Calculated properties

At the r2SCAN level, a B_Ga-Mg_Ga pair in wurtzite GaN (P6₃mc, hexagonal) (charge 0, C1 symmetry, local vibrational mode: the 6th highest of 9, mostly of atoms other than the defect's B, in a phonon gap) (remark: its lab check passed, but had no case like this) shows a change in harmonic vibrational frequency upon ¹⁵N labeling of one ¹⁴N located 1.53 Å from the B of the defect of -8.4 1/cm.

At the r2SCAN level, N on O's site next to Ta on Hf's site in HfO2 (Pca21) (charge 0, at a 4-fold site of O, C1 symmetry, local vibrational mode: the only one) (remark: its lab check passed, but had no case like this; may lie within the host's longitudinal optical band) shows a harmonic wavenumber shift Δν for ¹⁸O-for-¹⁶O substitution at one oxygen atom 2.49 Å from the defect's nitrogen of -6.3 1/cm.

According to r2SCAN, a N_O-Si_Y pair in bixbyite Y₂O₃ (charge +2, C1 symmetry, local vibrational mode: the 5th highest of 5, mainly a stretch of O-N) (remark: its lab check passed, but had no case like this; may lie within the host's longitudinal optical band) has a Δω_harm (¹⁴N → ¹⁵N at the defect N) of -8.6 1/cm and a harmonic wavenumber shift Δν for ¹⁸O-for-¹⁶O substitution at one oxygen atom 1.60 Å from the defect's nitrogen of -18.9 1/cm.